First-principles data

Calculations on C39H32CuIOP2 (#1) with r2SCAN+rVV10 yield a volume of 10.3 Å³/atom.

With r2SCAN meta-GGA, we obtain for Mn4SbSe8 (#166) a volume of 23.9 Å³/atom.

With r2SCAN+rVV10, we obtain for C10H11ClN2O2S (P-1) a volume of 10.2 Å³/atom.

Calculations on (TeCl3)(AsF6) (#14) with r2SCAN+rVV10 yield a volume of 18.8 Å³/atom.

Calculations on Bi2FeF11 (#72) with r2SCAN+U yield a volume of 15.0 Å³/atom.

With r2SCAN+rVV10, we obtain for ordered Cs0.5Rb0.5TlCl2 (#10) a volume of 35.1 Å³/atom.

With r2SCAN+rVV10, we obtain for ordered SrTe0.25S0.75 (#166) a volume of 29.4 Å³/atom.

With r2SCAN meta-GGA, we obtain for Sr2AgGa3Sn4 (#115) a volume of 26.1 Å³/atom.

Calculations on Tl3Ac3US8 (R-3m) with r2SCAN+rVV10 yield a volume of 31.9 Å³/atom.

With r2SCAN+rVV10, we obtain for Ba2AuHfSe5 (#36) a volume of 27.9 Å³/atom.

With r2SCAN meta-GGA, we obtain for Sr3Ga4Al7 (C2/m) a volume of 21.1 Å³/atom.

With r2SCAN+rVV10, we obtain for CuGeS3 (#11) a volume of 20.5 Å³/atom.